DFT results

Calculations on orthorhombic Mg3Cs4H10 (space group No. 64) with r²SCAN shifted to the HSE06 gap yield a long-wavelength refractive index of 1.78, an electronic dielectric constant of 3.15, a n(589 nm) of 1.82, an optical birefringence (λ → ∞) of 0.010, a Δn at 589 nm of 0.010 and a reciprocal dispersive power of 24.

Calculations on BaGa4O7 (space group P63/m) with r²SCAN shifted to the HSE06 gap yield a long-wavelength refractive index of 1.82, an electronic dielectric constant of 3.32, a n(589 nm) of 1.85, an optical birefringence (λ → ∞) of 0.005, a Δn at 589 nm of 0.005 and a reciprocal dispersive power of 46.

Calculations on orthorhombic CdTlK2Cl5 (space group No. 71) with r²SCAN+rVV10 shifted to the HSE06 gap yield a long-wavelength refractive index of 1.73, an electronic dielectric constant of 2.99, a n(589 nm) of 1.76, an optical birefringence (λ → ∞) of 0.027, a Δn at 589 nm of 0.031 and a reciprocal dispersive power of 33.

With r²SCAN+rVV10 shifted to the HSE06 gap, we obtain for monoclinic HgN2Br2 (space group No. 12) a long-wavelength refractive index of 1.85, an electronic dielectric constant of 3.42, a n(589 nm) of 1.90, an optical birefringence (λ → ∞) of 0.259, a Δn at 589 nm of 0.288 and a reciprocal dispersive power of 24.

With r²SCAN+U+rVV10 shifted to the HSE06 gap, we obtain for monoclinic CrF4 (chromium tetrafluoride) (space group No. 14) a long-wavelength refractive index of 1.78, an electronic dielectric constant of 3.16, a n(589 nm) of 1.84, an optical birefringence (λ → ∞) of 0.325, a Δn at 589 nm of 0.377 and a photon energy at which the direct absorption coefficient reaches 1 μm⁻¹ of 2.85 eV.

Calculations on CaSnSiO5 (space group C2/c) with r²SCAN shifted to the HSE06 gap yield a long-wavelength refractive index of 1.74, an electronic dielectric constant of 3.04, a n(589 nm) of 1.76, an optical birefringence (λ → ∞) of 0.040, a Δn at 589 nm of 0.040 and a reciprocal dispersive power of 58. In the lab, it shows a refractive index of 1.784 (malayaite, at 589 nm, single value given for biaxial mineral).

Calculations on monoclinic CrTlGeS3 (space group No. 11) with r²SCAN shifted to the HSE06 gap yield a long-wavelength refractive index of 3.10, an electronic dielectric constant of 9.61, a n(589 nm) of 3.68, an optical birefringence (λ → ∞) of 0.356, a Δn at 589 nm of 0.469 and a photon energy at which the direct absorption coefficient reaches 1 μm⁻¹ of 1.14 eV.

With r²SCAN+rVV10 shifted to the HSE06 gap, we obtain for spinel CdIn2Se4 (space group Fd-3m) a long-wavelength refractive index of 2.79, an electronic dielectric constant of 7.76, a n(589 nm) of 3.04, a photon energy at which the direct absorption coefficient reaches 1 μm⁻¹ of 1.50 eV, a calculated excess of the optical onset over the energy gap of 0.36 eV and a photon energy at which the direct absorption coefficient reaches 10 μm⁻¹ of 2.80 eV.

With r²SCAN shifted to the HSE06 gap, we obtain for PdTcF6 (space group R-3) a long-wavelength refractive index of 1.82, an electronic dielectric constant of 3.33, a n(589 nm) of 1.91, an optical birefringence (λ → ∞) of 0.051, a Δn at 589 nm of 0.066 and a reciprocal dispersive power of 11.

Calculations on trigonal GdCs3Sb2O6 (space group No. 164) with r²SCAN shifted to the HSE06 gap yield a long-wavelength refractive index of 1.89, an electronic dielectric constant of 3.58, a n(589 nm) of 1.95, an optical birefringence (λ → ∞) of 0.073, a Δn at 589 nm of 0.087 and a reciprocal dispersive power of 22.

Calculations on cubic Fr2RbCmF6 (space group No. 225) with r²SCAN shifted to the HSE06 gap yield a long-wavelength refractive index of 1.51, an electronic dielectric constant of 2.28, a n(589 nm) of 1.52, a reciprocal dispersive power of 80, a photon energy at which the direct absorption coefficient reaches 1 μm⁻¹ of 7.60 eV and a calculated excess of the optical onset over the energy gap of 2.34 eV.

With r²SCAN+rVV10 shifted to the HSE06 gap, we obtain for TaMoS4 (space group Cm) a long-wavelength refractive index of 4.90, an electronic dielectric constant of 24.0, a n(589 nm) of 2.98, an optical birefringence (λ → ∞) of 2.061, a Δn at 589 nm of 0.737 and a photon energy at which the direct absorption coefficient reaches 1 μm⁻¹ of 0.75 eV.

With r²SCAN+rVV10 shifted to the HSE06 gap, we obtain for monoclinic ThS2Cl2 (space group No. 12) a long-wavelength refractive index of 2.05, an electronic dielectric constant of 4.21, a n(589 nm) of 2.12, an optical birefringence (λ → ∞) of 0.136, a Δn at 589 nm of 0.152 and a reciprocal dispersive power of 22.

Calculations on rhombohedral Sc2Se3 (scandium(III) selenide) (space group No. 148) with r²SCAN shifted to the HSE06 gap yield a long-wavelength refractive index of 2.79, an electronic dielectric constant of 7.76, a n(589 nm) of 3.29, an optical birefringence (λ → ∞) of 0.036, a Δn at 589 nm of 0.010 and a photon energy at which the direct absorption coefficient reaches 1 μm⁻¹ of 2.20 eV.

With r²SCAN+rVV10 shifted to the HSE06 gap, we obtain for monoclinic HoCe2Rb3S6 (space group No. 12) a long-wavelength refractive index of 2.00, an electronic dielectric constant of 3.99, a n(589 nm) of 2.05, an optical birefringence (λ → ∞) of 0.085, a Δn at 589 nm of 0.101 and a reciprocal dispersive power of 23.

Calculations on trigonal GaScMgCl6 (space group No. 163) with r²SCAN+rVV10 shifted to the HSE06 gap yield a long-wavelength refractive index of 1.86, an electronic dielectric constant of 3.47, a n(589 nm) of 1.91, an optical birefringence (λ → ∞) of 0.007, a Δn at 589 nm of 0.012 and a reciprocal dispersive power of 22.

Calculations on hexagonal YbBaSi4N7 (space group No. 186) with r²SCAN shifted to the HSE06 gap yield a long-wavelength refractive index of 2.02, an electronic dielectric constant of 4.09, a n(589 nm) of 2.05, an optical birefringence (λ → ∞) of 0.013, a Δn at 589 nm of 0.016 and a reciprocal dispersive power of 41.

Calculations on monoclinic Tl3LiO2 (space group No. 12) with r²SCAN+rVV10 shifted to the HSE06 gap yield a long-wavelength refractive index of 2.98, an electronic dielectric constant of 8.86, a n(589 nm) of 3.68, an optical birefringence (λ → ∞) of 0.409, a Δn at 589 nm of 1.071 and a photon energy at which the direct absorption coefficient reaches 1 μm⁻¹ of 1.39 eV.

Calculations on NaTcF5 (space group C2/c) with r²SCAN shifted to the HSE06 gap yield a long-wavelength refractive index of 1.52, an electronic dielectric constant of 2.32, a n(589 nm) of 1.54, an optical birefringence (λ → ∞) of 0.052, a Δn at 589 nm of 0.048 and a reciprocal dispersive power of 38.

With r²SCAN shifted to the HSE06 gap, we obtain for trigonal V2SnBaO8 (space group No. 147) a long-wavelength refractive index of 1.91, an electronic dielectric constant of 3.66, a n(589 nm) of 1.96, an optical birefringence (λ → ∞) of 0.064, a Δn at 589 nm of 0.068 and a reciprocal dispersive power of 29.

Calculations on orthorhombic NaCdPO4 (sodium cadmium phosphate) (space group No. 62) with r²SCAN shifted to the HSE06 gap yield a long-wavelength refractive index of 1.65, an electronic dielectric constant of 2.71, a n(589 nm) of 1.66, an optical birefringence (λ → ∞) of 0.012, a Δn at 589 nm of 0.013 and a reciprocal dispersive power of 60.

Calculations on rhombohedral BeZnTe2 (space group No. 160) with r²SCAN shifted to the HSE06 gap + SOC yield a long-wavelength refractive index of 2.66, an electronic dielectric constant of 7.07, a n(589 nm) of 2.85, an optical birefringence (λ → ∞) of 0.030, a Δn at 589 nm of 0.037 and a photon energy at which the direct absorption coefficient reaches 1 μm⁻¹ of 2.96 eV.

With r²SCAN shifted to the HSE06 gap, we obtain for orthorhombic AlYGeO5 (space group No. 55) a long-wavelength refractive index of 1.85, an electronic dielectric constant of 3.43, a n(589 nm) of 1.87, an optical birefringence (λ → ∞) of 0.044, a Δn at 589 nm of 0.047 and a reciprocal dispersive power of 57.

With r²SCAN shifted to the HSE06 gap, we obtain for Sr3Lu2O6 (space group I4/mmm) a long-wavelength refractive index of 1.87, an electronic dielectric constant of 3.51, a n(589 nm) of 1.91, an optical birefringence (λ → ∞) of 0.056, a Δn at 589 nm of 0.061 and a reciprocal dispersive power of 38.